Task: estimate the PET-OMAD-S (machine-learned potential) result for tetragonal ScHfIr2 (I4/mmm, No. 139).
Answer: lowest zone-center optical phonon frequency (negative if imaginary) 109.1 cm^-1

Q: What does MACE-MPA-0 (machine-learned potential) give for tetragonal Mn4FeAl5 (P4/mmm, No. 123)?
A: The lowest zone-center optical phonon frequency (negative if imaginary) is 90.67 cm^-1.

Task: estimate the GGA-PBEsol result for orthorhombic V4Ni2P3 (Amm2, No. 38).
Answer: lowest zone-center optical phonon frequency (negative if imaginary) 148.5 cm^-1

Q: What does PET-OMat-S (machine-learned potential) give for tetragonal Ti4CoZn3 (P4/mmm, No. 123)?
A: The lowest zone-center optical phonon frequency (negative if imaginary) is 70.69 cm^-1.

Q: What does GGA-PBEsol give for Fe2CoPt2Ni (P4mm)?
A: The lowest zone-center optical phonon frequency (negative if imaginary) is 68.29 cm^-1.

Q: What does PET-OMat-S (machine-learned potential) give for hexagonal Ta2NiAl3 (P63/mmc, No. 194)?
A: The lowest zone-center optical phonon frequency (negative if imaginary) is 101.2 cm^-1.

Q: What does GGA-PBEsol give for orthorhombic Ga5NPAs3 (Imm2, No. 44)?
A: The lowest zone-center optical phonon frequency (negative if imaginary) is 58.06 cm^-1.

Task: estimate the GGA-PBEsol result for tetragonal Ti4Nb4Rh (I4/mmm, No. 139).
Answer: lowest zone-center optical phonon frequency (negative if imaginary) 80.15 cm^-1

Task: estimate the PET-OMat-S (machine-learned potential) result for tetragonal Co2NiGa3 (P4/mmm, No. 123).
Answer: lowest zone-center optical phonon frequency (negative if imaginary) 104.5 cm^-1

Task: estimate the PET-MAD-S 1.6 (machine-learned potential) result for monoclinic ordered AlP0.4As0.6 (C2, No. 5).
Answer: lowest zone-center optical phonon frequency (negative if imaginary) 126.5 cm^-1

Q: What does PET-OMat-S (machine-learned potential) give for trigonal Co2Ni2Cu (P-3m1, No. 164)?
A: The lowest zone-center optical phonon frequency (negative if imaginary) is 84.45 cm^-1.

Task: estimate the GGA-PBEsol result for rhombohedral K3LaBr6 (R-3, No. 148).
Answer: lowest zone-center optical phonon frequency (negative if imaginary) 39.97 cm^-1

Q: What does MACE-MPA-0 (machine-learned potential) give for Cs2K2OsO4 (C2/m)?
A: The lowest zone-center optical phonon frequency (negative if imaginary) is 55.14 cm^-1.

Task: estimate the GGA-PBEsol result for orthorhombic TiRu6Al5 (Cmmm, No. 65).
Answer: lowest zone-center optical phonon frequency (negative if imaginary) 113.9 cm^-1

Task: estimate the PET-OMAD-S (machine-learned potential) result for orthorhombic Zr2TiN (Immm, No. 71).
Answer: lowest zone-center optical phonon frequency (negative if imaginary) 151.2 cm^-1

Q: What does Stillinger-Weber (force field) give for monoclinic Hg3S2Se (Cc, No. 9)?
A: The lowest zone-center optical phonon frequency (negative if imaginary) is 51.14 cm^-1.